First-principles data

compound, space group, system, functional, remark, isotropic aggregate V_P [km/s], isotropic aggregate V_S [km/s], θ_D from the mean sound velocity [K], experiment
RhYbLiSb, F4̄3m, -, SevenNet-0 (machine-learned potential), -, 3.692, 1.799, 229.1, -
cobalt digermanide, I4/mmm, -, HSE, -, 4.848, 2.271, 318.2, -
Co₂Pd₃RuSi₃, Amm2, -, GGA-PBEsol, -, 5.764, 2.706, 388.2, -
Pt₅PdFe₃Mn, Pmm2, -, r²SCAN, not the ground state, 4.516, 2.240, 307.3, -
RuZrSr₂O₆, Fm3̄m, -, MACE-MPA-0 (machine-learned potential), -, 6.662, 3.510, 489.5, -
Al₂Pt₄MnCr, P4/mmm, -, r²SCAN, not the ground state, 4.748, 2.458, 335.4, -
Ti3GeO, Pm-3m, on the lattice of Ti3PbO, SevenNet-0 (machine-learned potential), -, 5.237, 2.562, 346.4, -
Ge₄Te₃Se, Pm3̄m, -, MACE-MPA-0 (machine-learned potential), -, 3.967, 2.312, 257.7, -
Au₆MnHf, C2/m, -, r²SCAN, -, 3.480, 1.514, 196.0, -
AlZnMg₂, Amm2, -, SOGGA, -, 5.381, 2.895, 364.4, -
NiMnSc₂, P4/mmm, -, GGA-PBEsol, -, 5.324, 2.987, 397.1, -
TaHf₃N, Pm3̄m, -, PET-OMat-S (machine-learned potential), -, 4.600, 2.612, 332.4, -
Cd3Dy, Fm-3m, -, MACE-MPA-0 (machine-learned potential), not the ground state, 3.308, 1.799, 209.8, -
CaIn3, Pm-3m, -, DFT-LDA, -, 3.596, 2.006, 231.9, -
ZrAu2Al, Fm-3m, -, EAM (force field), -, 3.474, 1.190, 149.8, -
GaAl₃Ru₄Fe₄Nb₄, P4̄3m, -, PET-OMat-S (machine-learned potential), -, 6.521, 3.566, 491.0, -
AlNb2Mo, P4/mmm, -, r²SCAN, -, 6.054, 3.091, 402.4, -
AlCo₄W, F4̄3m, -, MACE-MPA-0 (machine-learned potential), -, 5.553, 2.810, 413.7, -
Co₂Pd₃, Cmmm, -, GGA-PBEsol, -, 5.289, 2.627, 371.8, -
Al₇Ti, Fm3̄m, -, SevenNet-l3i5 (machine-learned potential), -, 6.589, 3.035, 402.8, -
barium hexaboride, Pm3̄m, -, GGA-PBEsol, -, 8.660, 5.521, 814.6, Debye temperature = 824 K
PdFeBaP₂, F222, -, GGA-PBEsol, -, 4.566, 2.545, 316.0, -
digadolinium carbide, R3̄m, -, r²SCAN, -, 3.346, 1.878, 216.9, -
Ga4AsBi3, P-43m, -, PET-MAD-S 1.6 (machine-learned potential), -, 3.458, 1.973, 211.0, -
CuCo₄Ti, F4̄3m, -, MACE-MPA-0 (machine-learned potential), -, 6.088, 3.078, 447.5, -
Ni₅PdFeMn, Amm2, -, GGA-PBEsol, -, 6.113, 3.321, 491.0, -
Ga₄As₃Bi, P4̄3m, -, PET-OMAD-S (machine-learned potential), -, 3.998, 2.262, 256.9, -
Sc2RhCu, Fm-3m, -, PET-OMAD-S (machine-learned potential), -, 5.082, 2.482, 327.2, -
Sc₄CSeS₂, Cmme, -, GGA-PBEsol, -, 7.004, 4.188, 539.4, -
Ta6IrRh, Pm-3, -, MACE-MPA-0 (machine-learned potential), -, 5.012, 2.329, 303.9, -
RhMo₃, Pm3̄n, -, PET-OMat-S (machine-learned potential), -, 5.762, 2.750, 370.3, -
FeLiCs₂Cl₆, Fm3̄m, -, SevenNet-l3i5 (machine-learned potential), not the ground state, 3.364, 1.682, 186.8, -